Simulation summary

| crystal | symmetry | functional | result |
|---|---|---|---|
| Y₂Ni₂Ge | C2/c, #15 | r2SCAN | elastic constant C11 159 GPa; elastic constant C12 74.4 GPa; elastic constant C13 81.7 GPa; elastic constant C22 138 GPa; elastic constant C23 84.4 GPa; elastic constant C33 151 GPa |
| Na₂TeBr₆ | R-3, #148 | r2SCAN+rVV10 | elastic constant C15 2.5 GPa |
| ordered BaIn₀.₅Al₀.₅ | Imm2, #44 | r2SCAN | elastic constant C44 18.8 GPa; elastic constant C55 20.0 GPa; elastic constant C66 11.8 GPa |
| Ag3ZnF7 | Cm | r2SCAN | elastic constant C11 72.7 GPa; elastic constant C12 61.9 GPa; elastic constant C13 38.5 GPa; elastic constant C22 124 GPa; elastic constant C23 67.1 GPa; elastic constant C33 81.7 GPa |
| CaAg₆Sn₂ | P4/mmm, #123 | r2SCAN | elastic constant C11 108 GPa; elastic constant C12 28.4 GPa; elastic constant C13 67.8 GPa; elastic constant C33 101 GPa; elastic constant C44 21.3 GPa; elastic constant C66 5.4 GPa |
| SrZn₁₁Al | C2/m, #12 | r2SCAN | elastic constant C44 73.5 GPa; elastic constant C55 56.0 GPa; elastic constant C66 56.2 GPa; elastic constant C15 -1.0 GPa; elastic constant C25 -0.3 GPa; elastic constant C35 0.2 GPa |
| Li3YBi2 | P-3m1 | r2SCAN | elastic constant C11 90.8 GPa; elastic constant C12 17.9 GPa; elastic constant C13 18.8 GPa; elastic constant C33 82.4 GPa; elastic constant C44 32.6 GPa; elastic constant C14 -14.3 GPa |
| BaAg₂SnF₈ | P2/m, #10 | r2SCAN | elastic constant C46 -3.1 GPa |
| CaSb₂O₄ | C2/m, #12 | r2SCAN+rVV10 | elastic constant C44 39.3 GPa; elastic constant C55 10.0 GPa; elastic constant C66 10.3 GPa; elastic constant C15 3.4 GPa; elastic constant C25 -2.3 GPa; elastic constant C35 1.0 GPa |
| Ba₃Ga₃N₅ | C2/c, #15 | r2SCAN | elastic constant C46 -0.5 GPa |
| Hf2Fe2Zn | Immm | r2SCAN | elastic constant C44 34.2 GPa; elastic constant C55 69.6 GPa; elastic constant C66 82.4 GPa |
| Ra₂CuO₂Cl | R-3m, #166 | r2SCAN+rVV10 | elastic constant C11 69.5 GPa; elastic constant C12 40.2 GPa; elastic constant C13 34.0 GPa; elastic constant C33 58.7 GPa; elastic constant C44 12.8 GPa; elastic constant C14 5.3 GPa |
| LaSn₅ | Immm, #71 | r2SCAN | elastic constant C44 19.6 GPa; elastic constant C55 38.1 GPa; elastic constant C66 25.5 GPa |
| ordered Sr₀.₅Ca₀.₅Ag | Amm2, #38 | r2SCAN | elastic constant C44 15.7 GPa; elastic constant C55 20.3 GPa; elastic constant C66 19.4 GPa |
| wurtzite-stannite Cu₂MgSiS₄ | - | r2SCAN | elastic constant C11 125 GPa; elastic constant C12 62.6 GPa; elastic constant C13 53.9 GPa; elastic constant C22 118 GPa; elastic constant C23 49.2 GPa; elastic constant C33 147 GPa |
| C₂₈H₃₄CdN₆O₁₀ | P-1, #2 | r2SCAN+rVV10 | elastic constant C11 27.5 GPa; elastic constant C12 16.1 GPa; elastic constant C13 14.5 GPa; elastic constant C22 32.2 GPa; elastic constant C23 19.9 GPa; elastic constant C33 26.1 GPa |